Crystal, Symmetry, System, Theory, Remark, Result
monoclinic HgPtCl6, C2/m, uniaxial strain ∥ [001]: +1.5%, rVV10, -, strain energy 0.433 meV per atom; uniaxial stress (tension positive) 0.367 GPa
In2Al2P3As, P-4m2, +3% uniaxial strain along [110], mBEEF, -, strain energy 5.154 meV per atom; uniaxial stress (tension positive) 2.485 GPa
tetragonal FePdPt2, P4/mmm, +1.5% axial strain along [110] at fixed cross-section, PET-OMat-S (machine-learned potential), -, strain energy 3.134 meV per atom; uniaxial stress (tension positive) 4.405 GPa
monoclinic Sb2SSeTe, P2_1/m, biaxially strained by +1% in the (010) plane, rVV10, -, strain energy 0.999 meV per atom; mean in-plane stress (negative in compression) 0.510 GPa
trigonal ordered Si0.5Ge0.25Sn0.25, P3m1, biaxially strained by -1% in the (10-10) plane, PET-OMat-S (machine-learned potential), -, strain energy 2.165 meV per atom; mean in-plane stress (negative in compression) -1.369 GPa
L12 TiPd3, -, uniaxial strain ∥ [111]: -3%, CHGNet 0.3.0 (machine-learned potential), -, strain energy 5.919 meV per atom; uniaxial stress (tension positive) -4.222 GPa
antiperovskite Sr3PbO, Pm-3m, +2% biaxial strain in the (110) plane, DFT-r2SCAN, -, strain energy 7.415 meV per atom; mean in-plane stress (negative in compression) 2.068 GPa
rhombohedral ordered Ga0.5Al0.5As0.5Sb0.5, R3m, "-3% equibiaxial strain in (0001), other strain components zero", LAK, -, strain energy 22.20 meV per atom; mean in-plane stress (negative in compression) -4.830 GPa
tetragonal La3AuGa2, P4/mmm, biaxially strained by -2.25% in the (001) plane, PET-OMat-S (machine-learned potential), -, strain energy 5.051 meV per atom; mean in-plane stress (negative in compression) -1.346 GPa
L12 Fe3Pt, Pm-3m, -1.2% biaxial strain in the (110) plane, DFT-HSE06, "doubtful: the cells may be in different spin or electronic states, so their differences needn't come from the stated change", strain energy -49.82 meV per atom; mean in-plane stress (negative in compression) 1.328 GPa
K2ThCu2S4, C2/m, "+1.5% biaxial strain in the (100) plane, other dimensions held", DFT-r2SCAN, -, strain energy 3.040 meV per atom; mean in-plane stress (negative in compression) 1.341 GPa
half-Heusler YPdSb, F-43m, "-3.6% equibiaxial strain in (001), other strain components zero", MS1, -, strain energy 47.44 meV per atom; mean in-plane stress (negative in compression) -9.806 GPa
tetragonal ordered BeSn0.5Si0.5As2, I-4, biaxially strained by +0.8% in the (110) plane, PET-OMat-S (machine-learned potential), -, strain energy 1.303 meV per atom; mean in-plane stress (negative in compression) 1.208 GPa
cubic TiAgCu4, F-43m, applied [001]–[110] shear of +4.5%, PET-OMat-S (machine-learned potential), -, strain energy 5.930 meV per atom; shear stress component 3.148 GPa
trigonal ordered W0.5Mo0.5S1.75Se0.25, P3m1, biaxially strained by +0.75% in the (0001) plane, PET-OMAD-S+D3(BJ) (machine-learned potential), -, strain energy 1.766 meV per atom; mean in-plane stress (negative in compression) 2.225 GPa
Zn2HfO4, C2/m, +0.5% biaxial strain in the (010) plane, r2SCAN+D3(BJ)-ATM, -, strain energy 0.438 meV per atom; mean in-plane stress (negative in compression) 1.092 GPa
monoclinic Sn2O3, C2/m, biaxially strained by +2% in the (001) plane, DFT (LDA), -, strain energy 4.965 meV per atom; mean in-plane stress (negative in compression) 2.629 GPa
orthorhombic RuRhPtAl3, Amm2, biaxially strained by +3% in the (001) plane, PET-OMAD-S (machine-learned potential), -, strain energy 23.02 meV per atom; mean in-plane stress (negative in compression) 8.672 GPa
HfPtS4, P-3m1, -2% biaxial strain in the (0001) plane, rVV10, -, strain energy 10.04 meV per atom; mean in-plane stress (negative in compression) -3.846 GPa
tetragonal CdSiN2, I-42d, biaxially strained by -0.75% in the (001) plane, DFT-PBEsol, -, strain energy 0.915 meV per atom; mean in-plane stress (negative in compression) -1.636 GPa
Li2CdGeSe2Te2, Fmm2, +2% biaxial strain in the (010) plane, PBEsol+D3, -, strain energy 3.537 meV per atom; mean in-plane stress (negative in compression) 1.072 GPa
CuAlTe2, R3m, +1.5% uniaxial strain along [1-100], PET-OMAD-S (machine-learned potential), -, strain energy 1.088 meV per atom; uniaxial stress (tension positive) 0.852 GPa
trigonal BaCu2GeS4, P3_121, biaxially strained by -0.8% in the (0001) plane, DFT-r2SCAN, -, strain energy 0.990 meV per atom; mean in-plane stress (negative in compression) -0.940 GPa
rhombohedral GaAl3BAs5, R3m, biaxially strained by -0.75% in the (0001) plane, DFT-PBEsol, -, strain energy 1.219 meV per atom; mean in-plane stress (negative in compression) -1.255 GPa